| compound | case | method | remark | result |
|---|---|---|---|---|
| Mg-doped InAlP$_2$ (P-4m2, 3.12% of Al sites substituted, 3.4×10²⁰ cm⁻³) | atomically ordered alloy, neutral dopants on a regular lattice, r2SCAN cell of the dopant-free crystal, SOC off | r²SCAN | the same calculation in HSE06 missed its lab check | hole optical effective mass along c from the rigid bands of the pristine host at equal carrier density 0.715 m₀; optical effective mass perpendicular to the c axis of the undoped host in the rigid-band approximation at the same hole concentration 0.541 m₀ |
| Te-doped GaAlAs$_2$ (P-4m2, 3.12% of As sites substituted, 6.8×10²⁰ cm⁻³) | atomically ordered alloy, neutral dopants on a regular lattice, r2SCAN cell of the dopant-free crystal, SOC off | r²SCAN | the same calculation in HSE06 missed its lab check | conductivity effective mass along c (pristine host, rigid-band model, same electron density) 0.387 m₀; m*$_{opt}$ ⊥ c (undoped host, rigid bands, same n) 0.306 m₀ |
| wurtzite CdS (P6₃mc) in which 1.39% of the Cd sites hold Al, a dopant density of 2.8×10²⁰ cm⁻³ | neutral dopants in a periodic supercell, lattice constants fixed at the undoped r2SCAN+rVV10 values, without SOC | TASK on r²SCAN geometries | the same calculation in HSE06 missed its lab check | conductivity effective mass along c (pristine host, rigid-band model, same electron density) 0.306 m₀; m*$_{opt}$ ⊥ c (undoped host, rigid bands, same n) 0.346 m₀ |
| Cd-doped GaAlAs$_2$ (P-4m2, 6.25% of Al sites substituted, 6.8×10²⁰ cm⁻³) | atomically ordered alloy, neutral dopants on a regular lattice, r2SCAN cell of the dopant-free crystal, SOC off | r²SCAN | the same calculation in HSE06 missed its lab check | hole optical effective mass along c from the rigid bands of the pristine host at equal carrier density 0.482 m₀; optical effective mass perpendicular to the c axis of the undoped host in the rigid-band approximation at the same hole concentration 0.485 m₀ |